According to DFT (r2SCAN), a Fe-for-Si substitution (Fe<sub>Si</sub>) in sillimanite (Al<sub>2</sub>SiO<sub>5</sub>) (1 out of 4) has a net spin moment of the cell of 4 μB and a largest spin moment on one atom of 2.971 μB. At the DFT (PBEsol) level, a Te-for-I substitution (Te<sub>I</sub>) in rhombohedral Ag<sub>3</sub>SI in R3, No. 146 (1 out of 9) shows a net spin moment of the cell of 0.967 μB and a largest spin moment on one atom of 0.161 μB. According to DFT (PBEsol), Mo substituting for Mg in MgTa2O6 in P42/mnm (1 in 4) has a net spin moment of the cell of 2 μB. At the rSCAN level, a B-for-C substitution (B<sub>C</sub>) in rhombohedral CdFeC<sub>2</sub>O<sub>6</sub> in R-3, No. 148 (1 out of 8) shows a net spin moment of the cell of 17 μB and a largest spin moment on one atom of 3.876 μB. According to DFT (r2SCAN), a neutral Li interstitial (Li<sub>i</sub>) in orthorhombic K<sub>2</sub>PdO<sub>2</sub> in Cmc2<sub>1</sub>, No. 36 (30 atoms per supercell) has a net spin moment of the cell of 1 μB and a largest spin moment on one atom of 0.672 μB. According to BEEF-vdW, a Si-for-Al substitution (Si<sub>Al</sub>) (site 4 of 4) in rhombohedral ordered Ga<sub>0.5</sub>Al<sub>0.5</sub>P<sub>0.875</sub>As<sub>0.125</sub> in R3m, No. 160 (1 out of 12) (remark: doubtful) has a net spin moment of the cell of 0.251 μB and a largest spin moment on one atom of 0.028 μB. At the DFT (r2SCAN) level, Cr substituting for Mn in Tl2MnSnCl6 in R-3 (1 in 4) (remark: not the ground state) shows a net spin moment of the cell of 19 μB and a largest spin moment on one atom of 4.535 μB. According to r²SCAN+rVV10, neutral antisite Ni on the Co sublattice (Ni<sub>Co</sub>) in orthorhombic Rb<sub>2</sub>CoNi<sub>2</sub>S<sub>4</sub> in Fmmm, No. 69 (36 atoms per supercell) has a net spin moment of the cell of 3 μB and a largest spin moment on one atom of 1.063 μB. At the DFT (r2SCAN) level, a Cd-for-Zr substitution (Cd<sub>Zr</sub>) in orthorhombic ZrO<sub>2</sub> in Pca2<sub>1</sub>, No. 29 (12.5% Cd-doped) shows a net spin moment of the cell of 2 μB and a largest spin moment on one atom of 0.453 μB. At the DFT (r2SCAN) level, a Se-for-I substitution (Se<sub>I</sub>) in rhombohedral Ba<sub>2</sub>AgO<sub>6</sub>I in R-3, No. 148 (1 out of 4) (remark: doubtful) shows a net spin moment of the cell of 0.259 μB and a largest spin moment on one atom of 0.080 μB. According to DFT (PBEsol), a Re-for-Ge substitution (Re<sub>Ge</sub>) (site 1 of 2) in orthorhombic GeSe<sub>2</sub> in Fdd2, No. 43 (1 out of 12) has a net spin moment of the cell of 1 μB and a largest spin moment on one atom of 0.481 μB. At the DFT (r2SCAN) level, a neutral O vacancy (next to 1 Fe and 1 Ta) in Pb2FeTaO6 in Amm2 (30-atom cell) (remark: not the ground state; doubtful: the moment doesn't fit the electron count, so bands are partly filled on this k-mesh) shows a net spin moment of the cell of 12.85 μB and a largest spin moment on one atom of 3.772 μB. At the hybrid DFT (HSE06) level, Ti substituting for V in MgV2O6 in C2/m (1 in 12) shows a net spin moment of the cell of 1 μB and a largest spin moment on one atom of 0.595 μB. According to r²SCAN+rVV10, a Sb-for-Te substitution (Sb<sub>Te</sub>) (next to 3 Ge and 2 La) in monoclinic LaAgGeTe<sub>3</sub> in P2<sub>1</sub>/m, No. 11 (1 out of 12) (remark: doubtful: the moment doesn't fit the electron count, so bands are partly filled on this k-mesh) has a net spin moment of the cell of 0.853 μB and a largest spin moment on one atom of 0.195 μB. According to DFT (PBEsol), Bi substituting for Se in chalcopyrite CuBSe2 in I-42d (5% Bi) (remark: doubtful) has a net spin moment of the cell of 0.332 μB and a largest spin moment on one atom of 0.035 μB. According to DFT (r2SCAN), Sn substituting for Sb in SrBeSbH in P3m1 (1 in 9) has a net spin moment of the cell of 1 μB and a largest spin moment on one atom of 0.200 μB. According to DFT (r2SCAN), a F-for-C substitution (F<sub>C</sub>) (site 1 of 3) in 6H-SiC (1 out of 24) (remark: doubtful) has a net spin moment of the cell of 0.256 μB and a largest spin moment on one atom of 0.008 μB. According to DFT (r2SCAN), W substituting for V in sulvanite-type Cu3VTe4 in P-43m (1 in 4) has a net spin moment of the cell of 1 μB and a largest spin moment on one atom of 0.651 μB. According to revTPSS, a neutral Li-site vacancy (V<sub>Li</sub>) in hexagonal KLiSO<sub>4</sub> in P6<sub>3</sub>, No. 173 (42 atoms per supercell) has a net spin moment of the cell of 1 μB and a largest spin moment on one atom of 0.084 μB. At the TM level, a Ga-for-Sn substitution (Ga<sub>Sn</sub>) in tetragonal Sr<sub>2</sub>SnO<sub>4</sub> in P4<sub>2</sub>/ncm, No. 138 (1 out of 4) shows a net spin moment of the cell of 1 μB and a largest spin moment on one atom of 0.183 μB. According to PBEsol+SOC, Nb substituting for Se (site 1 of 2) in beta-SeO2 in Pmc21 (1 in 8) has a net spin moment of the cell of 0.997 μB, a largest spin moment on one atom of 0.699 μB and a largest orbital moment on one atom, in size of 0.024 μB. At the DFT (r2SCAN) level, Cd substituting for Tl in RbTlI2 in R-3m (1 in 7) shows a net spin moment of the cell of 1 μB and a largest spin moment on one atom of 0.543 μB. At the MS2 level, a Se-for-N substitution (Se<sub>N</sub>) (site 3 of 3) in alpha-P<sub>3</sub>N<sub>5</sub> in C2/c, No. 15 (1 out of 30) shows a net spin moment of the cell of 1 μB and a largest spin moment on one atom of 0.167 μB. At the r²SCAN+rVV10 level, a Sb-for-Se substitution (Sb<sub>Se</sub>) in monoclinic P<sub>2</sub>Se in P2<sub>1</sub>/m, No. 11 (1 out of 8) shows a net spin moment of the cell of 0.931 μB and a largest spin moment on one atom of 0.229 μB. According to WC, a Mo-for-Ta substitution (Mo<sub>Ta</sub>) in orthorhombic LiTaO<sub>3</sub> in Cmcm, No. 63 (1 out of 6) has a net spin moment of the cell of 1 μB and a largest spin moment on one atom of 0.772 μB. At the SCAN level, an Au-for-P substitution (Au<sub>P</sub>) in wurtzite-derived Mg<sub>2</sub>PN<sub>3</sub> (1 out of 6) shows a net spin moment of the cell of 2 μB and a largest spin moment on one atom of 0.464 μB. At the r²SCAN+rVV10 level, an Ir-for-Cu substitution (Ir<sub>Cu</sub>) in stannite Cu<sub>2</sub>CdSnSe<sub>4</sub> (1 out of 8) (remark: doubtful: the moment doesn't fit the electron count, so bands are partly filled on this k-mesh) shows a net spin moment of the cell of 1.036 μB and a largest spin moment on one atom of 0.467 μB. According to hybrid DFT (HSE06), a neutral P-site vacancy (V<sub>P</sub>) (next to 1 Al and 3 In) in monoclinic ordered In<sub>0.625</sub>Al<sub>0.375</sub>P<sub>0.375</sub>As<sub>0.625</sub> in Pm, No. 6 (32 atoms per supercell) (remark: doubtful) has a net spin moment of the cell of 0.000 μB and a largest spin moment on one atom of 0.000 μB. According to hybrid DFT (HSE06), an Ag-for-Hg substitution (Ag<sub>Hg</sub>) in beta-HgS (1 out of 27) (remark: doubtful) has a net spin moment of the cell of 1 μB. According to mTASK, an Y-for-Mg substitution (Y<sub>Mg</sub>) in chalcopyrite MgSiP<sub>2</sub> (1 out of 10) (remark: doubtful) has a net spin moment of the cell of 0.333 μB and a largest spin moment on one atom of 0.042 μB. According to PBEsol+SOC, neutral antisite N on the Ga sublattice (N<sub>Ga</sub>) (site 1 of 3) in monoclinic Ga<sub>3</sub>SiCN<sub>3</sub> in Pm, No. 6 (32 atoms per supercell) has a net spin moment of the cell of 2 μB, a largest spin moment on one atom of 0.717 μB and a largest orbital moment on one atom, in size of 0.000 μB. At the hybrid DFT (HSE06) level, an I-for-S substitution (I<sub>S</sub>) (next to 1 Hg and 3 Mg) in rhombohedral ordered Mg<sub>0.25</sub>Hg<sub>0.25</sub>Zn<sub>0.5</sub>S in R3m, No. 160 (1 out of 16) (remark: doubtful) shows a net spin moment of the cell of 0.259 μB and a largest spin moment on one atom of 0.021 μB.